1. S2Sc2Te (Immm): PBEsol formation energy -1.72 eV per atom
2. VNi2Zn (Cmmm): PBEsol bulk modulus 197 GPa
3. Y5PdAl4 (P4/mmm), (110) surface, 10.0 Å film: vdW-DF2 density of states within about 0.2 eV of the Fermi level 0.703 states/eV per atom
4. AlMo2PtTiW3 (P1): rev-vdW-DF2 (remark: doubtful: it includes the strain energy of another functional's geometry) formation energy -0.17 eV per atom
5. Al4Au3GaLa2 (P-4m2): mBEEF density of states within about 0.4 eV of the Fermi level 0.411 states/eV per atom
6. As2La3P(100) (Immm), 8.6 Å film: HSE06 (remark: doubtful: this k-mesh is coarse for a metal) electron affinity 3.09 eV
7. AsKRb2(0001) (P6_3/mmc), 10.7 Å film: LDA (remark: doubtful: it includes the strain energy of another functional's geometry) surface energy 0.23 J/m²
8. KTlCdSnTe4 (I222), (010) surface, 16.8 Å film: vdW-DF-cx (remark: doubtful: it includes the strain energy of another functional's geometry) surface energy 0.30 J/m²
9. Cd3S2Te2Zn (P3m1): MACE-MPA-0+D3(BJ) (machine-learned potential) volume 28.4 Å³ per atom
10. beta-MoO4Zn, Mn-on-Mo substitution, 1 in 4: HSE06 substitution energy 5.31 eV
11. C2PbSn5 (Pmm2): r2SCAN volume 25.7 Å³ per atom
12. AuCoCu4Sn6(100) (C2/m), 12.5 Å film: r2SCAN work function 4.54 eV
13. TaCo4Al3 (I4/mmm), (100) surface, 10.2 Å film: PBEsol magnetic moment 0.00 μB per atom
14. Al21As9P10Si2 (P3), far pair: r²SCAN-L calculated widest gap near the Fermi level 1.542 eV, calculated gap between filled and empty levels 0.000 eV
15. H3ILiN (P2_1), neutral H vacancy (site 1 of 3), 24-atom cell, from the pure elements: HSE06+D3(BJ) (remark: doubtful: it includes the strain energy of another functional's geometry) formation energy 2.70 eV
16. MoTi2 (I4/mmm): EAM (force field) volume 16.8 Å³ per atom
17. OSc2Zr(11-20) (P6_3/mmc), 4.7 Å film: HISS calculated band gap 0.00 eV
18. ClCs5F4 (C2/m): EV93 calculated smallest direct gap 5.860 eV
19. F6K2Ni(110) (Fm-3m), 11.4 Å film: MS1 ionization energy 8.63 eV
20. Hf2S2Se4Ta (P3m1), neutral Se vacancy (site 4 of 4), 36-atom cell: r²SCAN+D3(BJ) density of states within about 0.4 eV of the Fermi level 0.200 states/eV per atom
21. Cd8La2LiZn (Pmm2): PBEsol volume 22.3 Å³ per atom
22. YBiO3 (C2/c), Pb substituting for Bi, 1 in 8: r²SCAN+rVV10 (remark: doubtful: it includes the strain energy of another functional's geometry) substitution energy 1.38 eV
23. BaCaSr4(110) (P4/mmm), 10.0 Å film: PBEsol (remark: doubtful: the cells may differ in a second way, such as a distortion that only some of them made, so their differences needn't come from the stated change) density of states within about 0.2 eV of the Fermi level 1.284 states/eV per atom
24. SiW(110) (P4/nmm), 11.2 Å film: PBEsol surface energy 2.63 J/m²